r²SCAN+rVV10 predicts that the band of the Si-O stretch of OH bonded to Si (the lower in wavenumber of 2 such; one mode per cell) at the reacting site after the step O-H* + Hf(MeCp)2Me(OMe) → O-Hf(MeCp)2(OMe)* + CH4 on α-cristobalite SiO2(101) with 4.9 single silanols per nm² (1.6 nm² cell) (remark: such values missed their lab check in r2SCAN+rVV10; the product may have lower forms) has an ω_harm of 941 1/cm and a harmonic frequency ω of the deuterated analog (D for H) of 938 1/cm.